tetragonal LaScAl2O6 (P4/mmm), external pressure of 5 GPa; DFT-PBE; unit cell dimension a: 3.703 Å; cell length c: 7.392 Å; D_calc: 5.470 g cm⁻³; mean nearest-neighbour (NN) spacing: 1.985 Å; shortest bond length from Sc to its first coordination sphere: 2.557 Å; largest Sc–ligand distance in the first coordination shell: 2.618 Å
rocksalt EuO; DFT-PBE; magnetic moment per atom: 3.47 μ_B/atom; vs experiment: saturation moment per atom 3.5 μB (cubic)
cubic Li2WO4 (Fd-3m), under biaxial strain of +2.4% in the (001) plane, other dimensions fixed; GLLB-SC; calculated electronic band gap: 7.15 eV; vs experiment: unstrained Li2WO4 (R-3): optical gap 3.5 eV (indirect-transition Tauc fit, Kubelka-Munk Tauc plot)
Cs2Cd2Cl3Br3 (Pmm2); DFT-r2SCAN (remark: doubtful); hole eff. mass (directional harmonic avg.): 0.918 m0
trigonal ordered Ga0.75Al0.25P (P3m1); DFT-PBEsol; m_e*: 0.29 m0
rhombohedral LiMoN2 (R3m), +2% equibiaxial strain in (10-10); DFT-r2SCAN; D(E) averaged from about 0.2 eV below to about 0.2 eV above E_F: 0.616 states/eV per atom; average v_F: 2.934 10⁵ m/s
orthorhombic RuAg (Cmmm), external pressure of 3 GPa; DFT-PBEsol; unit cell dimension a: 2.746 Å; unit-cell edge length b: 4.540 Å; cell length c: 4.778 Å; D_calc: 11.65 g cm⁻³; mean nearest-neighbour (NN) spacing: 2.653 Å; shortest bond length from Ru to its first coordination sphere: 2.653 Å
B2 ScAl (Pm-3m), -1.2% biaxial strain in the (001) plane; DFT-PBEsol; D_calc: 3.218 g cm⁻³; mean nearest-neighbour (NN) spacing: 2.889 Å; shortest bond length from Al to its first coordination sphere: 2.889 Å; largest Al–ligand distance in the first coordination shell: 2.889 Å; lattice strain perpendicular to the (001) planes: 1.897 %